First-principles data

- orthorhombic LaGaO3 in Pnma, (100) surface: r2SCAN surface energy σ 1.31 J/m²